Calculated properties

crystal; symmetry; case; functional; remark; density of states within about 0.4 eV of the Fermi level [states/eV per atom]
cubic YB6; Pm-3m; point defect V_Y^{0}, 28-atom host supercell; DFT (PBEsol); doubtful; 0.060